formula & case & functional & remark & result \\
\hline
HCl-dosed clean amorphous InGaZnO$_4$, 7.7 HCl/nm² & recoil ejection of ZnCl from the surface, 5.208 eV recoil along the outward surface normal applied to ZnCl as a unit, bridging ligands included, 1 Zn-O, 2 Zn-Cl and 1 Cl-Zn surface bonds, Zn 0.91 Å beneath the topmost atom, 1.16 nm² supercell, T = 0 K, single MD trajectory, fragment taken as the kicked atoms with any ligands carried along, less any that detached & r2SCAN molecular dynamics & may be off, as the trajectory didn't conserve energy well; a learned potential made the glass & magnetic moment within the departing fragment's atomic spheres (at 17.8 fs) 0.00 μB; magnetic moment within the departing fragment's atomic spheres (at 35.8 fs) 0.00 μB; magnetic moment within the departing fragment's atomic spheres (at 59.8 fs) 0.00 μB; magnetic moment within the departing fragment's atomic spheres (at 89.8 fs) 0.00 μB; magnetic moment within the departing fragment's atomic spheres (at 130.3 fs) 0.00 μB; magnetic moment within the departing fragment's atomic spheres (at 173.8 fs) 0.00 μB \\
amorphous SiO$_2$ bearing OH, in a rearranged configuration & recoil ejection of Si from the surface, kick along the outward normal to the Si atom and not to its ligands, which has 4 Si-O bonds to the surface or its ligands and lies 2.57 Å below the highest atom, 1.45 nm² cell at 0 K, one trajectory after a recoil of 29.8 eV, the departing fragment being the kicked atoms with any ligands that hung on them, less any that have broken away & r2SCAN molecular dynamics & a learned potential made the glass & magnetic moment within the departing fragment's atomic spheres (at 5.92 fs) 0.00 μB; magnetic moment within the departing fragment's atomic spheres (at 12.6 fs) 0.39 μB; magnetic moment within the departing fragment's atomic spheres (at 19.4 fs) 0.26 μB; magnetic moment within the departing fragment's atomic spheres (at 27.54 fs) 0.30 μB; magnetic moment within the departing fragment's atomic spheres (at 35.98 fs) 0.32 μB; magnetic moment within the departing fragment's atomic spheres (at 45.77 fs) 0.31 μB \\
GaN(0001), with three Cl for every four top Ga atoms & recoil ejection of Ga from the surface, kick along the outward normal to the Ga atom, which has 3 Ga-N and 2 Ga-Cl bonds to the surface and lies 2.12 Å below the highest atom, 1.05 nm² cell at 0 K, one trajectory after a recoil of 7.093 eV, the departing fragment being the kicked atoms with any ligands that hung on them, less any that have broken away & r2SCAN molecular dynamics & may be off, as the trajectory didn't conserve energy well & magnetic moment within the departing fragment's atomic spheres (at 13.47 fs) 0.00 μB; magnetic moment within the departing fragment's atomic spheres (at 25.66 fs) 0.00 μB; magnetic moment within the departing fragment's atomic spheres (at 48.11 fs) 0.00 μB; magnetic moment within the departing fragment's atomic spheres (at 81.8 fs) 0.00 μB; magnetic moment within the departing fragment's atomic spheres (at 123.9 fs) 0.00 μB; magnetic moment within the departing fragment's atomic spheres (at 180.04 fs) 0.00 μB \\
monoclinic HfO$_2$($\bar{1}$11) with a hydroxylated surface of 2.3 μ1-OH and 2.3 bridging OH per nm², in which 3.1 OH per nm² were replaced by F & recoil ejection of Hf from the surface, kick along the outward normal to the Hf atom, which has 6 Hf-O and 1 Hf-F bonds to the surface and lies 2.01 Å below the highest atom, 1.31 nm² cell at 0 K, one trajectory after a recoil of 24.01 eV, the departing fragment being the kicked atoms with any ligands that hung on them, less any that have broken away & r2SCAN molecular dynamics & - & magnetic moment within the departing fragment's atomic spheres (at 10.3 fs) 0.00 μB; magnetic moment within the departing fragment's atomic spheres (at 20.8 fs) 0.00 μB; magnetic moment within the departing fragment's atomic spheres (at 32.8 fs) 0.00 μB; magnetic moment within the departing fragment's atomic spheres (at 46.3 fs) 0.00 μB; magnetic moment within the departing fragment's atomic spheres (at 64.3 fs) 0.00 μB; magnetic moment within the departing fragment's atomic spheres (at 86.8 fs) 0.00 μB \\
initially bare Al(111), then modified (added Cl: 3.6 per nm²) & recoil ejection of Cl from the surface, kick along the outward normal to the Cl atom, which has 1 Cl-Al bond to the surface and is outermost, 0.83 nm² cell at 0 K, one trajectory after a recoil of 4.139 eV, the departing fragment being the kicked atoms with any ligands that hung on them, less any that have broken away & r2SCAN molecular dynamics & - & magnetic moment within the departing fragment's atomic spheres (at 12.92 fs) 0.00 μB; magnetic moment within the departing fragment's atomic spheres (at 24.31 fs) 0.00 μB; magnetic moment within the departing fragment's atomic spheres (at 41.51 fs) 0.00 μB; magnetic moment within the departing fragment's atomic spheres (at 88.75 fs) 0.00 μB; magnetic moment within the departing fragment's atomic spheres (at 120.57 fs) 0.00 μB \\
Ru(0001), with a full layer of H in fcc hollows & recoil ejection of RuH from the surface, outward-normal kick to the whole RuH group incl. shared ligands, 9 Ru-Ru, 2 Ru-H and 2 H-Ru bonds to the surface, Ru 1.04 Å below the highest atom, 1.01 nm² cell, 0 K, single trajectory at 8.631 eV recoil, departing fragment = kicked atoms plus ligands still attached, minus any that broke away & r2SCAN molecular dynamics & - & magnetic moment within the departing fragment's atomic spheres (at 140.86 fs) 3.16 μB; magnetic moment within the departing fragment's atomic spheres (at 187.72 fs) 3.37 μB \\
initially clean W(110) surface with O at a coverage of 1.2 × 10¹⁴ cm⁻² & recoil ejection of WO from the surface, WO kicked as a unit along the outward surface normal, shared ligands included, 10 W-W and 2 O-W surface bonds, W 1.16 Å below the topmost atom, 0.85 nm² supercell, T = 0 K, one 11.56 eV recoil trajectory, fragment taken as the kicked atoms with whatever ligands clung to them, less any lost & r2SCAN molecular dynamics & - & magnetic moment within the departing fragment's atomic spheres (at 192.46 fs) 4.33 μB; magnetic moment within the departing fragment's atomic spheres (at 267.45 fs) 4.49 μB; magnetic moment within the departing fragment's atomic spheres (at 366.45 fs) 4.52 μB \\